DFT results

[r²SCAN] orthorhombic Ti₃Nb₃Si₄ (space group Amm2, No. 38): avg. Bader vol. (Ti) = 11.2 Å³, avg. Bader vol. (Nb) = 16.0 Å³, avg. Bader vol. (Si) = 18.2 Å³